First-principles data

We ran DFT-PBEsol on antisite disorder in Ru2Al3 (I4/mmm) (long-range order parameter 0.90, where 1 is ordered and 0 random) and found that its typical distance from Ru to the nearest Ru is 3.01 Å, its typical distance from Ru to the nearest Al is 2.50 Å and its typical distance from Al to the nearest Al is 2.69 Å. We ran DFT-PBEsol on random substitution of rhodium by ruthenium in RhAl (Pm-3m) (2.8 defects per 100 lattice sites, i.e. 6% of the Rh sublattice) and found that its typical distance from Ru to the nearest Ru is 4.36 Å, its typical distance from Ru to the nearest Rh is 2.98 Å, its typical distance from Ru to the nearest Al is 2.55 Å, its typical distance from Rh to the nearest Rh is 2.96 Å, its typical distance from Rh to the nearest Al is 2.57 Å and its typical distance from Al to the nearest Al is 2.97 Å.